polar orthorhombic (Pca21) Hf0.5Zr0.5O2 with Lu on 6.25% of the cation sites and compensating vacancies on 1.56% of the O sites, (001) film at 0% biaxial strain, one quasi-random Hf15Zr15Lu2O63 cell, uniform polarization reversal with the polar and spacer layers swapping roles by r²SCAN+rVV10 => average relative displacement of anions and cations on polarization reversal 0.538 Å, effective charge of an anion over its travel -1.96 e
polar orthorhombic (Pca21) HfO2 with Ba on 6.25% of the cation sites and Mo on 6.25% of the cation sites, stress-free, one quasi-random Hf28Ba2Mo2O64 cell, uniform polarization reversal through the tetragonal structure by r²SCAN+rVV10 (remark: the tetragonal structure is distorted) => average relative displacement of anions and cations on polarization reversal 0.531 Å, effective charge of an anion over its travel -1.95 e
polar orthorhombic (Pca21) Hf₀.₅Zr₀.₅O₂ with Sn on 6.25% of the cation sites, (111) film, +2% biaxial strain, Hf₁₅Zr₁₅Sn₂O₆₄ SQS cell, homogeneous polarization switching via the tetragonal phase by r²SCAN+rVV10 => average relative displacement of anions and cations on polarization reversal 0.501 Å, effective charge of an anion over its travel -1.93 e
polar orthorhombic HfO₂ (space group 29) with cation-site Gd at 6.25% and compensating O vacancies on 1.56% of the O sublattice, (001) epitaxial film, biaxial strain of +1%, alloy modelled by one Hf₃₀Gd₂O₆₃ SQS, spatially uniform switching where the spacer layers turn polar and the polar layers turn into spacers by r²SCAN+rVV10 => average relative displacement of anions and cations on polarization reversal 0.518 Å, effective charge of an anion over its travel -1.90 e
Pca2_1 HfO₂:Ca with 3.12% Ca on the cation sublattice and 1.56% compensating plus 3.12% uncompensated V_O on the O sublattice, zero stress, single Hf₃₁CaO₆₁ SQS, homogeneous polarization switching via the tetragonal phase by r²SCAN+rVV10 => average relative displacement of anions and cations on polarization reversal 0.546 Å, effective charge of an anion over its travel -1.94 e
ZrO₂:(Ca,W) in the polar Pca2₁ phase, on 6.25% and 6.25% of cation sites respectively, fully relaxed at zero stress, one Zr₂₈Ca₂W₂O₆₄ special quasirandom structure, uniform switching path that exchanges the polar and spacer layers by r²SCAN+rVV10 => average relative displacement of anions and cations on polarization reversal 0.568 Å, effective charge of an anion over its travel -1.98 e
Y–Gd co-doped polar o-phase ZrO₂ (Pca2_1) with Y on 3.12% and Gd on 3.12% of cation sites, compensated by vacancies on 1.56% of O sites, fully relaxed at zero stress, one Zr₃₀YGdO₆₃ special quasirandom structure, uniform switching path that exchanges the polar and spacer layers by r²SCAN+rVV10 => average relative displacement of anions and cations on polarization reversal 0.523 Å, effective charge of an anion over its travel -1.97 e
Hf₀.₅Zr₀.₅O₂:(Mg,Ta) in the polar Pca2₁ phase, on 3.12% and 6.25% of cation sites respectively, zero stress, single Zr₁₅Hf₁₄Ta₂MgO₆₄ SQS, homogeneous polarization switching via the tetragonal phase by r²SCAN+rVV10 => average relative displacement of anions and cations on polarization reversal 0.566 Å, effective charge of an anion over its travel -1.97 e
polar orthorhombic ZrO₂ (space group 29) with cation-site Nd at 6.25% and compensating O vacancies on 1.56% of the O sublattice, (001) film, 0% biaxial strain, Zr₃₀Nd₂O₆₃ SQS cell, homogeneous polarization switching via the tetragonal phase by r²SCAN+rVV10 => average relative displacement of anions and cations on polarization reversal 0.516 Å, effective charge of an anion over its travel -1.97 e
polar orthorhombic HfO₂ (space group 29) with cation-site La at 6.25% and compensating O vacancies on 1.56% of the O sublattice, (111) film, -1% biaxial strain, Hf₃₀La₂O₆₃ SQS cell, homogeneous polarization switching via the tetragonal phase by r²SCAN+rVV10 (remark: the tetragonal structure is distorted) => average relative displacement of anions and cations on polarization reversal 0.537 Å, effective charge of an anion over its travel -1.95 e